Computed values

Experimentally, ZnO (P63mc) has a hole mass of 0.59 m_e (wurtzite, single value). With PBE+D3(BJ), we obtain for B4 zinc(II) oxide a hole effective mass mh* harmonically averaged over directions of 0.491 m_0.
Calculations on BaCu2O2 in I4/mmm with PBEsol+U (remark: doubtful) yield a hole effective mass mh* harmonically averaged over directions of 0.787 m_0.
In experiments on ZnTe (zinc blende, F-43m) at ambient pressure, the hole mass is 0.6 m_e (single value). Calculations on hexagonal zinc telluride in P6_3mc (P = 1.5 GPa) with DFT-LDA yield a hole effective mass mh* harmonically averaged over directions of 0.237 m_0.
Calculations on SnO2 (stannic oxide) in I-42d with GGA-PBEsol (remark: doubtful) yield a hole effective mass mh* harmonically averaged over directions of 1.945 m_0.
With PBE+D3, we obtain for c-boron nitride (P = 4 GPa) a hole effective mass mh* harmonically averaged over directions of 0.522 m_0.
Calculations on MgHg2S3 in I-4m2 with GGA-PBEsol yield a hole effective mass mh* harmonically averaged over directions of 0.196 m_0, a G_VRH of 16.34 GPa, an E_VRH of 44.87 GPa, a c11 of 89.04 GPa and a c12 of 38.68 GPa.
Calculations on Ba2CuO2I in R-3m with GGA-PBEsol (remark: doubtful) yield a hole effective mass mh* harmonically averaged over directions of 4.670 m_0.
Calculations on ZrO2 (zirconium oxide) in P4_2/nmc (+2% strain applied along the [110] axis) with mBJ (remark: doubtful) yield a hole effective mass mh* harmonically averaged over directions of 1.583 m_0.
With rSCAN, we obtain for beta-Li3N in P63/mmc a hole effective mass mh* harmonically averaged over directions of 1.168 m_0.
Calculations on Mg3ZnO4 in Pm-3m (-2% biaxial strain in the (001) plane) with PBEsol+D3(BJ) (remark: doubtful) yield a hole effective mass mh* harmonically averaged over directions of 0.748 m_0.
Calculations on B1 calcium monoselenide (P = 1.5 GPa) with WC+SOC yield a hole effective mass mh* harmonically averaged over directions of 0.359 m_0.
Calculations on rock-salt NaCl in Fm-3m with rSCAN yield a hole effective mass mh* harmonically averaged over directions of 1.314 m_0.